V2RuPt (space group Cmmm) by SevenNet-0 (machine-learned potential) → GH 45.39 GPa, VRH Young's modulus 128.5 GPa, polycrystalline Poisson's ratio ν (Hill average) 0.415, polycrystalline longitudinal sound velocity 5.160 km s⁻¹, polycrystalline transverse sound velocity 1.965 km s⁻¹, θD from the mean sound velocity 275.0 K
Ti6RhPd (space group Pm-3, cubic), constrained to the V6RhPd lattice by MACE-MPA-0 (machine-learned potential) → GH 67.05 GPa, VRH Young's modulus 183.2 GPa, elastic stiffness constant C11 317.6 GPa, elastic stiffness constant C12 183.1 GPa, elastic stiffness constant C44 66.93 GPa, polycrystalline Poisson's ratio ν (Hill average) 0.366